Sn-substituted Pca2₁ ZrO2, 6.25% of cation sites ((001) epitaxial film, -2% biaxial strain, alloy modeled by one Zr30Sn2O64 SQS) was studied in r2SCAN+rVV10, where its average Z*_Born(Sn) equals 4.63 e, its average Z*_Born(Zr) equals 5.37 e and its average Z*_Born(O) equals -2.66 e.